DFT results

gaseous GaCp3, name: tris(cyclopentadienyl)gallium by ωB97M-V without VV10//ωB97X-D3(BJ) (remark: not checked against measurements) => mean static electronic polarizability 29.4 Å³
gaseous Co(iPr-amd)2, name: bis(N,N'-diisopropylacetamidinato)cobalt by ωB97M-V without VV10//ωB97X-D3(BJ) (remark: not checked against measurements) => mean static electronic polarizability 38.3 Å³